First-principles data

Formula & Symmetry & Theory & Density of electronic states g(E) within roughly 0.2 eV on either side of the Fermi level [states/eV per atom] & Average electron speed at the Fermi level [10⁵ m/s] \\
\hline
tetragonal AuPd$_{2}$ & I4/mmm, tetragonal & AM05 & 1.350 & 3.046 \\